Calculated properties

DFT-r2SCAN run on La2Au4SnSb (P-3m1) finished: interband contribution to ε2 at 3 eV = 13, interband contribution to ε2 at 5 eV = 6.6
DFT-r2SCAN run on Ta2Pd5Pt5 (C2/m) finished: interband contribution to ε2 at 3 eV = 24, interband contribution to ε2 at 5 eV = 7.6
DFT-r2SCAN run on La2Pd4ZnAl3 (P-4m2) finished: interband contribution to ε2 at 0.5 eV = 94, interband contribution to ε2 at 0.75 eV = 55, interband contribution to ε2 at 1 eV = 35, interband contribution to ε2 at 1.25 eV = 25, interband contribution to ε2 at 1.5 eV = 16, interband contribution to ε2 at 2 eV = 12
DFT-r2SCAN run on Y2Ir3CuP4 (P-4m2) finished: interband contribution to ε2 at 0.5 eV = 58, interband contribution to ε2 at 0.75 eV = 33, interband contribution to ε2 at 1 eV = 23, interband contribution to ε2 at 1.25 eV = 21, interband contribution to ε2 at 1.5 eV = 17, interband contribution to ε2 at 2 eV = 9.9
DFT-r2SCAN run on CeRu2Si2 (I4/mmm) finished: interband contribution to ε2 at 0.5 eV = 50, interband contribution to ε2 at 0.75 eV = 36, interband contribution to ε2 at 1 eV = 38, interband contribution to ε2 at 1.25 eV = 21, interband contribution to ε2 at 1.5 eV = 18, interband contribution to ε2 at 2 eV = 18
DFT-r2SCAN run on YCo2B2C (I4/mmm) finished: interband contribution to ε2 at 3 eV = 10, interband contribution to ε2 at 5 eV = 6.3
DFT-r2SCAN run on Ca2Pd4GaSn3 (P-4m2) finished: interband contribution to ε2 at 0.5 eV = 82, interband contribution to ε2 at 0.75 eV = 46, interband contribution to ε2 at 1 eV = 28, interband contribution to ε2 at 1.25 eV = 22, interband contribution to ε2 at 1.5 eV = 16, interband contribution to ε2 at 2 eV = 8.8
DFT-r2SCAN run on MgRhCuIn (Pmmm) finished: interband contribution to ε2 at 0.5 eV = 40, interband contribution to ε2 at 0.75 eV = 32, interband contribution to ε2 at 1 eV = 21, interband contribution to ε2 at 1.25 eV = 12, interband contribution to ε2 at 1.5 eV = 8.1, interband contribution to ε2 at 2 eV = 8.1
r²SCAN+rVV10 run on BaSb2 (P2_1/m) finished: interband contribution to ε2 at 0.5 eV = 7.4, interband contribution to ε2 at 0.75 eV = 6.4, interband contribution to ε2 at 1 eV = 6.5, interband contribution to ε2 at 1.25 eV = 14, interband contribution to ε2 at 1.5 eV = 14, interband contribution to ε2 at 2 eV = 13
DFT-r2SCAN run on VFeRuSi (F-43m) finished: interband contribution to ε2 at 3 eV = 26, interband contribution to ε2 at 5 eV = 12
DFT-r2SCAN run on MnFeIrSi (F-43m) finished: interband contribution to ε2 at 3 eV = 20, interband contribution to ε2 at 5 eV = 11
DFT-r2SCAN run on Zr5S8 (C2/m) finished: interband contribution to ε2 at 0.5 eV = 17, interband contribution to ε2 at 0.75 eV = 16, interband contribution to ε2 at 1 eV = 14, interband contribution to ε2 at 1.25 eV = 13, interband contribution to ε2 at 1.5 eV = 7.6, interband contribution to ε2 at 2 eV = 3.3
DFT-r2SCAN run on La2CoInGa (P4/mmm) finished: interband contribution to ε2 at 0.5 eV = 76, interband contribution to ε2 at 0.75 eV = 54, interband contribution to ε2 at 1 eV = 44, interband contribution to ε2 at 1.25 eV = 36, interband contribution to ε2 at 1.5 eV = 25, interband contribution to ε2 at 2 eV = 16
DFT-r2SCAN run on Au3Sb (Cmcm) finished: interband contribution to ε2 at 0.5 eV = 88, interband contribution to ε2 at 0.75 eV = 60, interband contribution to ε2 at 1 eV = 45, interband contribution to ε2 at 1.25 eV = 40, interband contribution to ε2 at 1.5 eV = 35, interband contribution to ε2 at 2 eV = 20
DFT-r2SCAN run on La2Cu4AlSn3 (P-4m2) finished: interband contribution to ε2 at 0.5 eV = 49, interband contribution to ε2 at 0.75 eV = 28, interband contribution to ε2 at 1 eV = 19, interband contribution to ε2 at 1.25 eV = 15, interband contribution to ε2 at 1.5 eV = 17, interband contribution to ε2 at 2 eV = 18
DFT-r2SCAN run on Pt5B2 (C2/c) finished: interband contribution to ε2 at 3 eV = 12, interband contribution to ε2 at 5 eV = 9.1